DFT results

According to Stillinger-Weber (force field), a sheet of Mo2SSe3 (-0.8% biaxial strain in its plane) has an energy relative to the unstrained cell of 1.639 meV/atom and a mean in-plane stress, positive in tension of -1.088 N/m.

According to DFT (PBE), Al2 N1 P1 (space group No. 156) (-1.5% biaxial strain in the (10-10) plane) has an energy relative to the unstrained cell of 5.186 meV/atom and a mean in-plane stress, positive in tension of -3.668 GPa.

At the DFT (PBEsol) level, Ba3 Si4 (space group No. 136) (+1.5% biaxial strain in the (110) plane) shows an energy relative to the unstrained cell of 2.735 meV/atom and a mean in-plane stress, positive in tension of 1.037 GPa.

According to MACE-MPA-0 (machine-learned potential), Sn2PbSi (space group Pmm2) (+0.75% biaxial strain in the (001) plane) has an energy relative to the unstrained cell of 0.390 meV/atom and a mean in-plane stress, positive in tension of 0.253 GPa.

According to DFT (PBE), Pt2NCl (space group P-4m2) (+0.8% biaxial strain in the (001) plane) has an energy relative to the unstrained cell of 0.738 meV/atom and a mean in-plane stress, positive in tension of 1.082 GPa.

At the r2SCAN+D3(BJ)-ATM level, C (space group Fd-3m) (-1.5% biaxial strain in the (001) plane) shows an energy relative to the unstrained cell of 9.881 meV/atom and a mean in-plane stress, positive in tension of -19.29 GPa.

According to PET-OMat-S+D3(BJ) (machine-learned potential), B1 CaSe (+1.5% uniaxial strain along [110]) has an energy relative to the unstrained cell of 1.339 meV/atom and a uniaxial stress, positive in tension of 1.132 GPa.

According to DFT (PBEsol), Bi1 Sb1 Se4 Tl2 (space group No. 12) (+1% biaxial strain in the (010) plane) has an energy relative to the unstrained cell of 1.341 meV/atom and a mean in-plane stress, positive in tension of 0.785 GPa.

At the rVV10 level, Br3 O1 Pa1 (space group No. 12) (+1.2% shear strain between [100] and [010]) shows an energy relative to the unstrained cell of 0.076 meV/atom and a shear stress of 0.067 GPa.

According to PET-OMat-S (machine-learned potential), monoclinic HfO2 (-1.5% biaxial strain in the (001) plane) has an energy relative to the unstrained cell of 6.757 meV/atom and a mean in-plane stress, positive in tension of -6.277 GPa.

At the MACE-MPA-0 (machine-learned potential) level, CdB2HfO6 (space group R-3) (+2.4% biaxial strain in the (0001) plane, other dimensions held) shows an energy relative to the unstrained cell of 13.62 meV/atom and a mean in-plane stress, positive in tension of 7.684 GPa.

According to DFT-LDA, Sn4S3Se5 (space group Cm) (+2% biaxial strain in the (100) plane, other dimensions held) has an energy relative to the unstrained cell of 8.707 meV/atom and a mean in-plane stress, positive in tension of 2.828 GPa.

At the DFT (PBEsol) level, Ge5 Si1 (space group No. 44) (+1.5% biaxial strain in the (001) plane) shows an energy relative to the unstrained cell of 4.067 meV/atom and a mean in-plane stress, positive in tension of 1.907 GPa.

According to SevenNet-l3i5 (machine-learned potential), N7 Ti6 Zr1 (space group No. 12) (+0.75% biaxial strain in the (001) plane) has an energy relative to the unstrained cell of 1.723 meV/atom and a mean in-plane stress, positive in tension of 3.692 GPa.

At the PET-OMat-S (machine-learned potential) level, ZrTi2N3 (space group Immm) (+0.5% biaxial strain in the (010) plane) shows an energy relative to the unstrained cell of 0.834 meV/atom and a mean in-plane stress, positive in tension of 2.460 GPa.

At the DFT-LDA level, In2 S3 (space group No. 166) (+2% uniaxial strain along [1-100], other dimensions held) shows an energy relative to the unstrained cell of 3.231 meV/atom and a uniaxial stress, positive in tension of 2.383 GPa.